gallium nitride, pair made of Ga-site Si and a N self-interstitial, charge 0, Cs symmetry, atom: the defect's Si, with 4 N as neighbours by DFT-r2SCAN -> largest wavenumber from the one-atom partial Hessian (rest of the lattice frozen) 653 cm^-1, single-atom vibrational frequency along the axis of intermediate stiffness with all other atoms frozen 545 cm^-1, Einstein-oscillator wavenumber ν̃_E for one atom vibrating along its axis of smallest force constant in an otherwise rigid lattice 509 cm^-1
gas-phase dissociative ionization e⁻ + SMe → CH3 + S⁺ + 2 e⁻, parent molecule: methanethiyl radical by ωB97M-V//ωB97X-D3(BJ) (remark: not checked against measurements) -> thermodynamic energy threshold E_thr at 0 K 13.56 eV
bond scission of adsorbed NHNH that gives NHN* and H* on molybdenum (321) by harmonic transition-state theory on r2SCAN+rVV10//rev-vdW-DF2 (remark: the same calculation in rev-vdW-DF2 missed its lab check on barriers) -> log10 k_fwd (s⁻¹) at 200 °C 2.8, log10 k_fwd (s⁻¹) at 300 °C 4.7, log10 k_fwd (s⁻¹) at 400 °C 6.0, log10 of the reverse reaction rate per site in s⁻¹ at unit coverages and 300 °C -0.9, log10 of the reaction probability per gas-surface collision at 300 °C 0.0
O/NbSi2(10-12) adlayer system with atomic O on the Si termination, 1.53 nm² surface supercell by rev-vdW-DF2 (remark: not checked against measurements; the surface itself rearranges; may be far too high, as forms that rebuild the surface were set aside) -> E_f per adsorbate at 18.2 nm⁻² (average, referenced to O2(g)) -3.65 eV, E_f per adsorbate at 20.9 nm⁻² (average, referenced to O2(g)) -3.58 eV
gas-phase reaction CrO2(OiPr)2 → CrO2(OH)(OiPr) + propene by PBE0-D3(BJ) (remark: not checked against measurements) -> one-step enthalpy of the transition state relative to the reactants at 298 K 214.4 kJ/mol, entropy change from reactants to transition state at 298 K and 1 bar, one step 12 J/(mol K)
aqueous species SnCl3(OH)²⁻, sawhorse structure, 2S + 1 = 1 by ωB97M-V/SMD//B3LYP-D4 with no outer waters -> HOMO level -7.885 eV, lowest unoccupied molecular orbital (LUMO) energy (state may be diffuse) 0.830 eV, implicit solvation energy -721.5 kJ/mol, electric dipole moment with respect to the center of mass 5.13 D
amorphous In-Ga-Zn oxide (In:Ga:Zn = 1:1:2), O atom (bonded to 1 In, 1 Ga and 2 Zn at 1.84 to 2.32 Å), defect-free, quenched sample 6 by LAK on r2SCAN geometries (remark: such values missed their lab check; a learned potential made the glass) -> oxygen-17 quadrupolar coupling C_Q 1.83 MHz
one Rh atom on free-standing graphene with a single C vacancy, at 2% biaxial tension by HSE06+rVV10 on r2SCAN+rVV10 geometries (remark: not checked against measurements; leaving the opening costs more) -> through-sheet diffusion barrier from where the atom lands 2.96 eV
pre-abstraction complex for ReF6 + SiH3 → ReF5 + SiH3F (gas phase), multiplicity = 3 by PW6B95-D3(BJ)//ωB97X-D3(BJ) (remark: not checked against measurements; strong spin-orbit coupling is left out) -> H − H(separated reactants) at 298 K -11.1 kJ/mol
isolated neutral Na–Ge diatomic system, energies in the center-of-mass system, classical scattering by the repulsive branch of the lowest state identified by scalar-relativistic ωB97M-V (remark: not checked against measurements) -> σm at 100 eV 2.87 Å², σm at 300 eV 1.70 Å², σm at 1000 eV 0.817 Å², σm at 3000 eV 0.372 Å²
(2×1) reconstruction of clean Si(001), band of the antisymmetric Ge-H stretch of GeH2 bonded to Ge (one mode per cell) at the reacting site after the step Ge2H6(g) → Ge2H5* + H* (at neighbouring atoms of two dimers in one row (bare Si and bare Si)), 2.4 nm² supercell by r2SCAN+rVV10 (remark: not checked against measurements; this method's intensities are noisy on Si and Ge, and weak ones by twofold or more; the product may have lower forms) -> out-of-plane IR intensity per cell 1.5 km/mol
clean (11-20) surface of AlN, reaction Zn (adatom) + Al (top layer) → Zn (top layer) + Al (adatom) (an adatom's exchange into the top layer), surface cell area 1.07 nm² by rev-vdW-DF2//r2SCAN+rVV10 (remark: not checked against measurements) -> forward reaction barrier, Ea,fwd 2.69 eV, Eb,rev from an intermediate state 0.34 eV
HfO2(-111) (monoclinic, hydroxylated, 2.3 terminal OH nm⁻² + 2.3 bridging OH nm⁻²), surface Hf atom (bonded to 6 O, and to N of the adsorbate; 1.6 Å below the adsorbate-free surface's top heavy atom) beside intact adsorbed imidazole, surface coverage 0.76 nm⁻² by r2SCAN on r2SCAN+rVV10 geometries -> atoms-in-molecules (AIM) charge on Hf in the ground state 2.67 e, final-state partial charge on Hf from Bader analysis, including the charge of the core hole 2.81 e
β-ZrF4 (-111) surface, reaction Zr(CH3)4* → Zr vacancy + Zr(CH3)4(g) at a top Zr atom (originally bonded to 6 F), surface unit cell of 1.80 nm² by ωB97M-V//r2SCAN+rVV10 (remark: not checked against measurements) -> desorption energy of the etching product 0.73 eV
gas-phase reaction Ti(C5Me5)(OMe)3 + H2 → TiH(OMe)3 + C5Me5H by CCSD(T)//PBE0-D3(BJ) (remark: not checked against measurements) -> ΔH‡ (298 K), one step, relative to separated reactants 222.6 kJ/mol
splitting of chemisorbed Ru(C2H5)Cl3 into adsorbed Ru(C2H4)Cl3 and a hydrogen adatom on Al-terminated RuAl(100) by r2SCAN+rVV10//rev-vdW-DF2 (remark: the same calculation in rev-vdW-DF2 missed its lab check) -> barrier height from the adsorbed reactant to the transition state 1.61 eV